aqueous cleavage of the Si-H bond of Si(OSiH3)3-H (a cluster model of silicon's native oxide) by F⁻, with 3 extra explicit water molecules and 1 M etchant, via an associative route
functional: ωB97M-V/SMD//B3LYP-D4
remark: this method missed its lab check
E$_{elec}$(RC) rel. to isolated reactants: -25.3 kJ mol⁻¹
electronic energy of transition state 1 (silicon–fluorine bond formation) referenced to the infinitely separated reactants: -45.0 kJ mol⁻¹
ΔE$_{el}$(separated reactants → intermediate adduct): -54.2 kJ mol⁻¹
electronic energy of the second transition state relative to the separated reactants (Si-O forms, Si-H breaks and 2 H transfers): 23.0 kJ/mol
ΔE$_{elec}$ of the product complex vs. separated reactants: -118.8 kJ mol⁻¹

a-InGaZnO (In:Ga:Zn = 10:1:1), O atom (bonded to 4 In; 2.76 Å from the defect) at an O vacancy holding two H (charge 0; as two H on metals; the missing O was bonded to 4 In; nearest metals In at 2.1 Å, In at 2.2 Å, In at 2.3 Å, In at 2.3 Å and In at 3.4 Å)
functional: DFT (r2SCAN)
remark: such values missed their lab check; a learned potential made the glass
oxygen-17 quadrupolar coupling C_Q: 1.86 MHz
electric-field-gradient (EFG) asymmetry η: 0.39

lone Rh adatom on TiN(111) with O filling all the sites that the next N layer would occupy
functional: RPBE
remark: the same calculation in r2SCAN+rVV10 missed its lab check on barriers; an idealized termination
lowest hopping diffusion barrier: 0.143 eV

Ge–Xe pair (neutral atoms, isolated), for the lowest-energy unrestricted determinant found
functional: scalar-relativistic r²SCAN
⟨S²⟩ value at R = 1.3 Å: 2.01
⟨S²⟩ value at R = 1.4 Å: 2.01
⟨S²⟩ value at R = 1.5 Å: 2.01
⟨S²⟩ value at R = 1.6 Å: 2.01
⟨S²⟩ value at R = 1.8 Å: 2.01
⟨S²⟩ value at R = 2 Å: 2.01

the aqueous oxidation of the Si-Si bond of Si(OH)-Si under the dimer of a nine-atom cage cut from Si(100) and capped with H (a cluster model of silicon) by HO2⁻, 3 further explicit waters, etchant at 1 mol/L, multistep oxidation
functional: ωB97M-V/C-PCM//B3LYP-D4
remark: this method missed its lab check
relative Gibbs energy of the pre-reactive complex (25 °C, separated reactants as zero): -23.2 kJ mol⁻¹
first transition-state free energy referenced to the reactants at infinite separation (silicon–oxygen bond formation, 25 °C): 6.8 kJ mol⁻¹
free energy of the adduct intermediate relative to the isolated reactants at 25 °C: -12.9 kJ mol⁻¹
Gibbs energy at 25 °C of the second activated complex (formation of Si–O, scission of Si–Si and O–O, transfer of hydrogen) taking the separated reactants as zero: 4.1 kJ mol⁻¹
free energy of the product complex with respect to the isolated reactants at 25 °C: -525.1 kJ mol⁻¹

cleavage of the GeHF–F bond in gas-phase GeHF$_2$
functional: PBE0-D3(BJ)//ωB97X-D3(BJ)
remark: not checked against measurements
ΔE$_{diss}$(0 K): 3.82 eV

ordered Sc$_{0.125}$Al$_{0.875}$N [Cm], Ge incorporated on the Al sublattice, ordered compound, not a random alloy, Wyckoff site 2a, 4 × N at d$_{avg}$ = 1.91 Å
functional: DD-RSH-CAM
remark: a charge may not be stable; a further charge may be stable; this method missed its lab check
q$_{min}$ (lowest stable charge state): -3 e

free-standing wz-ZnO(11$\bar{2}$0) (bulk space group P6_3mc, thickness of 10 cation layers), 1 NH$_3$(ads) per side per cell, cell area 29 Å²
functional: one-shot HSE06 on r²SCAN+rVV10 orbitals and geometries
remark: not checked against measurements
surface formation energy (mean of both faces, relative to the crystal and free NH3 at 0 K): 0.38 J/m^2
energy above the bulk hexagonal wurtzite phase (P63mc) plus free NH$_3$ at 0 K: 68.4 meV per cation
adsorption energy per NH$_3$ relative to the bare film (negative if favorable): -1.204 eV

electron-induced ionization and fragmentation of an isolated InOF molecule into a weakly bound InO⁺ complex and atomic fluorine (2 outgoing electrons)
functional: CCSD(T)//ωB97X-D3(BJ)
remark: not checked against measurements; a large triples correction
0 K thermochemical threshold energy: 12.96 eV

BBr$_3$* on Mo(110)
functional: RPBE//rev-vdW-DF2
remark: the same calculation in rev-vdW-DF2 missed its lab check; some starts fell apart, so it may be short-lived
adsorption energy (negative values indicate binding): 0.04 eV
reaction energy to form it from the gases HBr, BH$_3$ and H$_2$: -1.81 eV

nickel triphosphide [Im$\bar{3}$], at the r2SCAN equilibrium geometry
functional: DFT-PBEsol
product of bulk resistivity and electron mean free path, ρ₀λ, for constant mean free path: 20.4 ×10⁻¹⁶ Ω m²

*TaI5 + *AlCl2 → *TaI4 + *AlCl2I on Al-terminated Al3Ta(110)
functional: harmonic transition-state theory on r²SCAN+rVV10//rev-vdW-DF2
remark: the same calculation in rev-vdW-DF2 missed its lab check on barriers
300 °C reverse rate constant per site at unit coverages, log10(k/s⁻¹): -0.8

Si(100)-(2×1), with one H on each dimer atom, Al atom (in C2H6Al; bonded to 2 C, and to Si of the surface) of reacted AlHMe2 (inserted into a surface Si-Si bond), coverage 0.85 per nm²
functional: PBEsol ΔSCF on r²SCAN+rVV10 geometries
remark: not checked against measurements; other products may be lower
core-level Al 2p3/2 binding-energy shift (relative to Al bonded to H and 2 C in gaseous AlHMe2): -2.24 eV

anti-aligned HfS$_2$ bilayer with a lateral offset midway between those of AbC AcB and AbC BaC stacking, planes listed from the bottom, A/B/C for anions, vertical displacement field given as D/ε0, positive values point upward, atomic coordinates frozen
functional: r²SCAN+rVV10
remark: not checked against measurements
relative stacking energy in a -2 V/nm applied field (AbC AcB set to zero): 11.32 meV per unit cell
relative stacking energy in a -1 V/nm applied field (AbC AcB set to zero): 11.57 meV per unit cell
relative stacking energy in a -0.4 V/nm applied field (AbC AcB set to zero): 11.70 meV per unit cell
relative stacking energy in a 0 V/nm applied field (AbC AcB set to zero): 11.79 meV per unit cell
relative stacking energy in a 0.4 V/nm applied field (AbC AcB set to zero): 11.87 meV per unit cell
relative stacking energy in a 1 V/nm applied field (AbC AcB set to zero): 11.98 meV per unit cell

the aqueous cleavage of the Si-O bond of Si(OSiH3)F2-OSiH3 (a cluster model of SiO2) by water (helped by F⁻), 3 further explicit waters, etchant at 1 mol/L, associative path
functional: LC-ωPBE-D3(BJ)/SMD//B3LYP-D4
remark: this method missed its lab check; the change with temperature is unreliable
log10(k$_{Eyring}$/s⁻¹) per bond at 80 °C with 1 mol/L etchant: 4.1

Re adatom on a free-standing 1H-WS$_2$ monolayer with a V_S2 column vacancy (top and bottom S of the same column missing)
functional: rev-vdW-DF2 on r²SCAN+rVV10 geometries
remark: the same calculation in r2SCAN+rVV10 missed its lab check
ΔE at the most stable site, relative to an adatom on the defect-free sheet: -2.88 eV
energy at the through-sheet saddle point with respect to an adatom on the defect-free sheet: -0.23 eV

baddeleyite-type hafnia, Zr–vacancy defect pair (Zr$_{\mathrm{Hf}}$–Va$_{\mathrm{O}}$), at the O site with 4 Hf neighbors (average distance 2.20 Å), spin moment 1 μB in the +1 charge state and 0 μB in the 0 charge state, with the +1 charge state in a metastable structure
functional: HISS
remark: such values missed their lab check
relaxation energy in charge state +1, from the equilibrium geometry of charge state 0: 1.04 eV
Huang–Rhys factor for lattice relaxation after the charge-state change 0 → +1, evaluated in charge state +1: 30
ħω_eff, charge state q = +1, along the +1/0 configuration coordinate: 28 meV
relaxation energy in charge state 0, from the equilibrium geometry of charge state +1: 1.03 eV
Huang–Rhys factor for lattice relaxation after the charge-state change +1 → 0, evaluated in charge state 0: 29
ħω_eff, charge state q = 0, along the +1/0 configuration coordinate: 29 meV

silanol-terminated SiO$_2$ (α-cristobalite, (101) face) with 4.9 single ≡Si–OH sites per nm², C atom (in C11H24N3Zr; bonded to H, 2 C and Zr; one of 5 alike) of reacted ZrCp(NMe2)3 (turned into C11H24N3Zr (with H from the slab, on O)), areal coverage of 0.61 per square nanometer
functional: r²SCAN ΔSCF on r²SCAN+rVV10 geometries
remark: its lab check passed, but had no case like this; other products may be lower
carbon 1s ionisation energy referred to the adsorbate-free surface's vacuum level after calibration against a single measured line: 290.37 eV

H-adsorbed AlN(10$\bar{1}$0) (θ = 2.2 H/nm², initially adsorbate-free surface), 0.93 nm² slab cell
functional: r²SCAN+rVV10
E$_{vac}$(modified) − E$_{vac}$(unmodified), each relative to the potential deep in the slab: 0.23 eV

gas-phase dissociation MoMe6⁻ → MoMe5⁻ + CH3
functional: ωB97M-V//ωB97X-D3(BJ)
remark: not checked against measurements
dissociation energy (T = 0 K): 1.62 eV

non-crystalline InGaZnO$_4$ formed by cooling at 270 kelvin per picosecond, O atom (neighbours Ga at 1.82 Å (which has 3 O), Zn at 1.95 Å (4 O), In at 2.18 Å (6 O); 2.9 Å from the defect) at interstitial H (charge -1; as H on metal; nearest metals Ga at 1.6 Å, Ga at 2.3 Å, In at 2.5 Å, Ga at 3.0 Å and Ga at 3.2 Å)
functional: LAK on r²SCAN geometries
remark: such values missed their lab check; a learned potential made the glass; usually not the lowest form at this charge
oxygen-17 quadrupolar coupling C_Q: 5.87 MHz
electric-field-gradient (EFG) asymmetry η: 0.31

gaseous AlMe2(OCH2CF3), name: dimethyl(2,2,2-trifluoroethoxo)aluminium
functional: ωB97X-D3(BJ)
Hirshfeld charge on Al: 0.60 e
net charge on each methyl ligand from Hirshfeld population analysis: -0.16 e
Hirshfeld charge on the 2,2,2-trifluoroethoxo ligand: -0.26 e

bond scission of adsorbed NH$_3$ that gives NH$_2$* and H* on cobalt (0001)
functional: optB88-vdW//rev-vdW-DF2
remark: the same calculation in rev-vdW-DF2 missed its lab check
intrinsic activation energy of the surface step, from the adsorbed reactant: 1.20 eV
transition-state energy relative to the gas-phase reactant: 0.29 eV

breakdown of CHCHCH already adsorbed on nickel (111) into C$_2$H$_2$* and CH*
functional: harmonic transition-state theory on r²SCAN+rVV10//rev-vdW-DF2
remark: the same calculation in rev-vdW-DF2 missed its lab check on barriers; the saddle has no imaginary mode on a rigid slab; the barrier may be too low, as DFT didn't follow the whole path
base-10 logarithm of the forward reaction rate constant in s⁻¹ at 200 °C: 4.7
base-10 logarithm of the forward reaction rate constant in s⁻¹ at 300 °C: 6.1
base-10 logarithm of the forward reaction rate constant in s⁻¹ at 400 °C: 7.1
300 °C reverse rate constant per site at unit coverages, log10(k/s⁻¹): 4.3

VZn$_3$ [Pm$\bar{3}$m]
functional: r²SCAN+rVV10//rev-vdW-DF2
remark: not checked against measurements
harmonic formation enthalpy at 298 K: -0.096 eV per atom

gas-phase dissociation Mn(MeCp)(CO) → Mn(CO) + MeCp
functional: B2GP-PLYP-D3(BJ)//ωB97X-D3(BJ)
remark: not checked against measurements; spin-contaminated; a ligand is only loosely held, with no true bond
ΔE$_{diss}$(0 K): 2.58 eV

I⁻ production by DEA to gas-phase SiCl$_3$I with SiCl$_3$ as the neutral fragment
functional: PBE0-D3(BJ)//ωB97X-D3(BJ)
remark: not checked against measurements
0 K thermochemical threshold energy: 0.08 eV

conversion of adsorbed NH$_2$ and adsorbed oxygen into adsorbed NH and adsorbed OH on Rh(111)
functional: RPBE//rev-vdW-DF2
E$_{act}$ vs. separately adsorbed reactants: 1.24 eV

TiF$_4$ on the bare ruthenium (0001) surface, molecularly adsorbed at 0.99 per nm²
functional: vdW-DF2
shortest bond from adsorbate Ti to surface Ru: 2.57 angstrom

an isolated pair of neutral Sc and Bi atoms, lowest electronic state found
functional: scalar-relativistic r²SCAN
energy separation of the two lowest-lying electronic configurations found at an internuclear distance of 2 Å: 0.34 eV
energy separation of the two lowest-lying electronic configurations found at an internuclear distance of 2.2 Å: 0.62 eV
energy separation of the two lowest-lying electronic configurations found at an internuclear distance of 2.4 Å: 0.46 eV

gas-phase fragmentation of precursor ion Mo(C$_6$H$_6$)(CO)$_2$⁺ to product ion Mo(C$_6$H$_6$)(CO)⁺ and neutral CO
functional: ωB97M-V//ωB97X-D3(BJ)
remark: not checked against measurements; far from the other functionals
dissociation energy (T = 0 K): 1.53 eV

Si$_4$O$_5$N$_2$ glass, one H2 molecule, at one cell's limiting aperture, a ring window of 6 Si, 1 N and 5 O atoms, centered 2.11 Å from the closest atom of the undeformed glass, nearest contact H–O 2.17 Å
functional: PBE0-D3(BJ) on r²SCAN+rVV10 geometries
remark: not checked against measurements; a learned potential made the glass
gas permeation barrier, taken as the maximum insertion energy along the easiest path through the glass with respect to the free gas: 0.55 eV
diffusion energy barrier ΔE$_{diff}$ (top of the easiest pathway through the glass, with the lowest-energy site as zero): 0.71 eV